compound	symmetry	method	volume [Å^3/atom]
hexagonal Cu₂Ba₂PSb	P6̄m2, No. 187	PET-OMat-S (machine-learned potential)	27